DFT results

With r2SCAN, we obtain for amorphous Al44Y23Hf19Si14 oxide (remark: a learned potential made the glass) a static dielectric constant of 11.0.